Computed values

Compound & Space group & Theory & Calculated E$_g$ [eV] \\
\hline
CaTiF$_6$ (calcium fluorotitanate) & Fm-3m & HSE & 7.07 \\
HfSi$_5$C$_4$Ge$_2$ & P3m1 & HSE12s & 0.00 \\